{"formula": "Al₂SiS", "sg": "I-42d", "xc": "WC", "average electron effective mass [mₑ]": 0.33}
{"formula": "BaCa3Mg4P4H4", "sg": "I4mm", "xc": "PBEsol", "average electron effective mass [mₑ]": 0.39}
{"formula": "RbKGe₂H₆", "sg": "Pm", "xc": "GAM", "average electron effective mass [mₑ]": 0.39}
{"formula": "Na3LiBe4Sb4", "sg": "I4mm", "xc": "PBEsol", "remark": "doubtful", "average electron effective mass [mₑ]": 0.35}
{"formula": "SnTeS₄", "sg": "Pmn2₁", "case": "2D sheet, 3 layers", "xc": "rVV10", "average electron effective mass [mₑ]": 0.22}
{"formula": "Cs₃F₂Cl", "sg": "P-3m1", "xc": "r2SCAN", "average electron effective mass [mₑ]": 0.43}
{"formula": "TiRe2S3Se3", "sg": "Cm", "xc": "r2SCAN+D3(BJ)", "remark": "doubtful: the gap is so narrow that the bands may be inverted", "average electron effective mass [mₑ]": 0.78}
{"formula": "SnGeSi₄N₈", "sg": "Pm", "xc": "GFN1-xTB (tight binding)", "remark": "doubtful", "average electron effective mass [mₑ]": 1.65}
{"formula": "Hf2TeS3Cl4", "sg": "Cm", "xc": "r2SCAN+D3(BJ)", "average electron effective mass [mₑ]": 0.87}
{"formula": "phosphonium bromide (PH₄Br)", "sg": "P4/nmm", "xc": "HSE06+D3", "average electron effective mass [mₑ]": 0.46}
{"formula": "Sc2Ag2CrW3O16", "sg": "P-4m2", "xc": "MS0", "remark": "doubtful", "average electron effective mass [mₑ]": 4.57}
{"formula": "Mg₂Hg₂TeSe₃", "sg": "Pm", "xc": "LMBJ", "average electron effective mass [mₑ]": 0.18}
{"formula": "SrCaSCl₂", "sg": "P2/m", "xc": "LDA", "average electron effective mass [mₑ]": 0.66}
{"formula": "CdGeBr₄", "sg": "C2/m", "xc": "N12", "average electron effective mass [mₑ]": 0.47}
{"formula": "TiSnPtSe₆", "sg": "P312", "case": "2D sheet, 4 layers", "xc": "rVV10", "remark": "doubtful: the gap is so narrow that the bands may be inverted", "average electron effective mass [mₑ]": 0.58}
{"formula": "ordered PbSe₀.₈Te₀.₂", "sg": "Immm", "xc": "BEEF-vdW", "remark": "doubtful", "average electron effective mass [mₑ]": 0.14}